[HSE06] MgInAlSiO6 (space group R3): calculated band-gap energy = 5.0 eV
[r2SCAN] RhNiBa2P2 (space group Cmc21) (remark: the magnetic order is undecided): magnetization M = 0.0 Bohr magnetons per atom
[r²SCAN+rVV10] B2SO6 (space group Cc): formation energy per atom = -2.0 eV per atom
[r2SCAN] Co2Cr (space group P63/mmc): mean atomic volume = 11 Å³ per atom
[r2SCAN] Au2Ge3Si2 (space group Pmma): ρ_calc = 7.63 g/cm³, energy relative to competing phases = 81 meV per atom, cohesive energy (E_coh) = 3.90 eV per atom, electronic DOS g(EF) = 0.24 per eV per atom
[HSE06] MgLa2SiO6 (space group R-3): calculated band-gap energy = 5.4 eV
[r²SCAN with spin-orbit coupling, ΔSCF scaled to measurement] Ta2YLa2LiO8F4 (space group P2/c): Bi³⁺ A-band absorption energy = 4.80 eV
[r2SCAN] Co3NbTa2Si3 (space group Imm2): ρ_calc = 9.05 g/cm³, energy relative to competing phases = 63 meV per atom, cohesive energy (E_coh) = 6.23 eV per atom
[HSE06] yttrium zirconate (Y2Zr2O7) (space group Ama2): formation energy per atom = -3.6 eV per atom [measured: Y2Zr2O7 (Fm-3m): formation enthalpy -985.18 kcal/mol (298 K)]
[mBJ] ordered CuGa0.5Al0.5Te2 (space group I-4): calculated mBJ band gap indirectness (E_dir − Eg) = 0.18 eV
[r2SCAN] HfTiV4Mo2O20 (space group P1): ρ_calc = 3.52 g/cm³, energy relative to competing phases = 15 meV per atom, cohesive energy (E_coh) = 6.09 eV per atom
[r2SCAN] HfBaP2 (10-14) surface (space group R-3m): WF = 3.4 eV